{"formula": "calcium magnesium nitride (CaMgN12)", "sg": "F222", "xc": "HLE16", "m_e* [m_e]": 1.03}
{"formula": "intermetallic MnRh2Ga", "sg": "Fm-3m", "case": "(110) surface plane, film 4.2 angstroms in thickness", "xc": "DFT-HSE06", "remark": "doubtful: it includes the strain energy of another functional's geometry", "surface energy [J/m²]": 1.87}
{"formula": "Cd4Zn6Se3STe6", "sg": "Cm", "xc": "DFT-r2SCAN", "mean atomic volume [Å³ per atom]": 28.3}
{"formula": "lanthanum indium silicide (La2InSi2)", "sg": "P4/mbm", "case": "Bi_Si, 1 out of 12", "xc": "DFT-r2SCAN", "length of lattice vector a [angstrom]": 7.639, "c [angstrom]": 4.487, "avg. dopant–NN distance [angstrom]": 2.678, "change in average atomic volume [%]": 2.527}
{"formula": "SrPtGe", "sg": "P213", "xc": "DFT-HSE06", "remark": "doubtful: it includes the strain energy of another functional's geometry", "formation energy per atom [eV/atom]": -0.98}
{"formula": "Na3As-type Na3P", "case": "(10-10) surface plane, film 8.5 angstroms in thickness", "xc": "DFT (LDA)", "remark": "doubtful: it includes the strain energy of another functional's geometry", "surface energy [J/m²]": 0.79}
{"formula": "ZrTeS4", "sg": "C2/m", "case": "2D slab, 5-layer-thick film", "xc": "MS-B86bl", "reciprocal of the direction-averaged inverse hole effective mass [m_e]": 0.255}
{"formula": "intermetallic Ag7In", "sg": "Fm-3m", "case": "Mg_In, 1 out of 4", "xc": "DFT-r2SCAN", "length of lattice vector a [angstrom]": 8.274, "average of the 12 shortest interatomic distances from the doping site [angstrom]": 2.900, "change in average atomic volume [%]": -0.525}